First-principles data

Q: What does ωB97M-V//ωB97X-D3(BJ) give for gaseous BCpCl (name: chloro(cyclopentadienyl)boron) (remark: not checked against measurements)?
A: The EA_adiab is 1.68 eV.

Task: estimate the ωB97M-V//ωB97X-D3(BJ) result for gaseous Cu(nacnac)(CO) (name: carbonyl(N,N'-dimethyl-2,4-pentanediiminato)copper) (remark: not checked against measurements; more diffuse functions might bind the anion more; the ion is at best metastable).
Answer: EA_adiab -0.26 eV and vertical detachment energy of the anion 0.01 eV

Q: What does ωB97M-V//ωB97X-D3(BJ) give for gaseous Se(NH2)2 (name: diamidoselenium) (remark: not checked against measurements; the ion is at best metastable; a dipole-bound anion wouldn't show in this basis)?
A: The EA_adiab is -0.29 eV.

Q: What does ωB97M-V//ωB97X-D3(BJ) give for gaseous CoCp(CNMe) (name: (cyclopentadienyl)(methyl isocyanide)cobalt) (remark: not checked against measurements; spin-contaminated)?
A: The EA_adiab is 0.45 eV and the vertical detachment energy of the anion is 0.94 eV.

Q: What does B2GP-PLYP-D3(BJ)//ωB97X-D3(BJ) give for gaseous WH2F3 (name: trifluorodihydridotungsten) (remark: not checked against measurements; a ground state's spin is unsure)?
A: The EA_adiab is 2.12 eV and the vertical detachment energy of the anion is 2.45 eV.

Q: What does CCSD(T)//ωB97X-D3(BJ) give for gaseous SbH2Et (name: ethyldihydridoantimony) (remark: not checked against measurements; the ion is at best metastable)?
A: The EA_adiab is -0.68 eV and the vertical detachment energy of the anion is 0.25 eV.

Q: What does PBE0-D3(BJ)//ωB97X-D3(BJ) give for gaseous HSCH2CH2SH (name: 1,2-ethanedithiol) (remark: not checked against measurements; the ion is at best metastable)?
A: The adiabatic electron affinity (anion is a weakly bound complex of fragments) is -0.17 eV and the VDE (anion optimizes to a loose complex of fragments) is 2.91 eV.

Task: estimate the ωB97M-V//ωB97X-D3(BJ) result for gaseous VCl2(NCO) (name: dichloro(isocyanato)vanadium) (remark: not checked against measurements).
Answer: EA_adiab 3.10 eV

Task: estimate the r2SCAN-D4//ωB97X-D3(BJ) result for gaseous GeF(dmamp) (name: (1-dimethylamino-2-methyl-2-propoxo)fluorogermanium) (remark: not checked against measurements; the ion is at best metastable; a dipole-bound anion wouldn't show in this basis).
Answer: AEA (anion rearranges) -0.06 eV

Q: What does B2GP-PLYP-D3(BJ)//ωB97X-D3(BJ) give for gaseous MoO2Me (name: methyldioxomolybdenum) (remark: not checked against measurements; a ground state's spin is unsure)?
A: The EA_adiab is 1.70 eV.

Q: What does PBE0-D3(BJ)//ωB97X-D3(BJ) give for gaseous [LiH]2 (name: lithium hydride dimer) (remark: not checked against measurements; the ion is at best metastable)?
A: The AEA (anion rearranges) is 0.15 eV and the vertical photodetachment energy of the anion in its rearranged form is 1.13 eV.

Q: What does ωB97M-V//ωB97X-D3(BJ) give for gaseous GeH2(OH)2 (name: dihydroxygermane) (remark: not checked against measurements; the ion is at best metastable)?
A: The EA_adiab is -0.60 eV and the vertical detachment energy of the anion is 1.05 eV.

Q: What does ωB97M-V//ωB97X-D3(BJ) give for gaseous TiPhCl2 (name: dichloro(phenyl)titanium) (remark: not checked against measurements)?
A: The EA_adiab is 1.87 eV.

Task: estimate the PBE0-D3(BJ)//ωB97X-D3(BJ) result for gaseous SiFCl3 (name: trichlorofluorosilane) (remark: this method's mean absolute error is over its lab check's limit).
Answer: EA_adiab 0.70 eV

Task: estimate the PBE0-D3(BJ)//ωB97X-D3(BJ) result for gaseous c-C4H3F5 (name: 1,1,2,2,3-pentafluorocyclobutane) (remark: not checked against measurements; the ion is at best metastable).
Answer: adiabatic electron affinity (AEA) with a strongly stretched anion geometry -0.36 eV and vertical detachment energy (VDE) of the highly stretched anion 2.84 eV

Q: What does ωB97M-V//ωB97X-D3(BJ) give for gaseous GaH3(SMe2) (name: (dimethyl sulfide)trihydridogallium) (remark: not checked against measurements; the ion is at best metastable; a dipole-bound anion wouldn't show in this basis)?
A: The adiabatic electron affinity (anion is a weakly bound complex of fragments) is -0.19 eV.

Q: What does PBE0-D3(BJ)//ωB97X-D3(BJ) give for gaseous B(CF3)2 (name: bis(trifluoromethyl)boron) (remark: not checked against measurements; a ground state's spin is unsure)?
A: The EA_adiab is 2.19 eV and the vertical detachment energy of the anion is 2.58 eV.

Q: What does B2GP-PLYP-D3(BJ)//ωB97X-D3(BJ) give for gaseous AsH2(OEt) (name: ethoxyarsine) (remark: not checked against measurements; the ion is at best metastable)?
A: The EA_adiab is -0.40 eV and the vertical detachment energy of the anion is 0.73 eV.

Task: estimate the CCSD(T)//ωB97X-D3(BJ) result for gaseous Se(NHMe)2 (name: bis(methylamido)selenium) (remark: not checked against measurements; the ion is at best metastable).
Answer: adiabatic electron affinity (anion is a weakly bound complex of fragments) -0.23 eV and VDE (anion optimizes to a loose complex of fragments) 2.12 eV

Task: estimate the ωB97M-V//ωB97X-D3(BJ) result for gaseous Si(nBu)Cl (name: butylchlorosilicon) (remark: not checked against measurements).
Answer: EA_adiab 0.76 eV

Task: estimate the ωB97M-V//ωB97X-D3(BJ) result for gaseous Rh(CO)2 (name: dicarbonylrhodium) (remark: not checked against measurements; unsure, as CCSD(T) disagrees).
Answer: EA_adiab 1.82 eV and vertical detachment energy of the anion 2.16 eV

Q: What does PBE0-D3(BJ)//ωB97X-D3(BJ) give for gaseous OCH3 (name: methoxy radical) (remark: this method's mean absolute error is over its lab check's limit)?
A: The EA_adiab is 1.37 eV.

Q: What does r2SCAN-D4//ωB97X-D3(BJ) give for gaseous Si2H6 (name: disilane) (remark: not checked against measurements; the ion is at best metastable)?
A: The EA_adiab is -0.35 eV and the vertical detachment energy of the anion is 0.78 eV.

Task: estimate the ωB97M-V//ωB97X-D3(BJ) result for gaseous CF3C(O)OC(O)CF2 (remark: not checked against measurements).
Answer: EA_adiab 2.60 eV

Q: What does ωB97M-V//ωB97X-D3(BJ) give for gaseous SnH(NH2)3 (name: triamidohydridotin) (remark: not checked against measurements; the ion is at best metastable)?
A: The EA_adiab is -0.11 eV and the vertical detachment energy of the anion is 1.38 eV.

Q: What does B2GP-PLYP-D3(BJ)//ωB97X-D3(BJ) give for gaseous Mo(SiMe3)F5 (name: pentafluoro(trimethylsilyl)molybdenum) (remark: not checked against measurements; lacks the spin-orbit correction; the neutral has a lower form)?
A: The adiabatic electron affinity (anion is a weakly bound complex of fragments) is 3.58 eV.

Q: What does ωB97M-V//ωB97X-D3(BJ) give for gaseous (CH3)2CHNCHNH (remark: not checked against measurements)?
A: The EA_adiab is 1.90 eV.

Task: estimate the PBE0-D3(BJ)//ωB97X-D3(BJ) result for gaseous ZnEt(iPr) (name: ethyl(isopropyl)zinc) (remark: not checked against measurements; more diffuse functions might bind the anion more; the ion is at best metastable).
Answer: EA_adiab -0.33 eV and vertical detachment energy of the anion 0.20 eV

Task: estimate the PBE0-D3(BJ)//ωB97X-D3(BJ) result for gaseous hfac (name: the neutral radical of the hexafluoroacetylacetonato ligand) (remark: this method's mean absolute error is over its lab check's limit).
Answer: EA_adiab 3.99 eV

Task: estimate the PBE0-D3(BJ)//ωB97X-D3(BJ) result for gaseous H3PO4 (name: phosphoric acid) (remark: not checked against measurements; the ion is at best metastable).
Answer: EA_adiab 0.09 eV and vertical detachment energy of the anion 0.61 eV

Q: What does CCSD(T)//ωB97X-D3(BJ) give for gaseous SiCl2(NH2)2 (name: diaminodichlorosilane) (remark: not checked against measurements; the ion is at best metastable)?
A: The EA_adiab is -0.19 eV and the vertical detachment energy of the anion is 2.11 eV.

Q: What does PBE0-D3(BJ)//ωB97X-D3(BJ) give for gaseous Nb(O)Me (name: methyloxoniobium) (remark: not checked against measurements; a ground state's spin is unsure)?
A: The EA_adiab is 0.99 eV and the vertical detachment energy of the anion is 1.17 eV.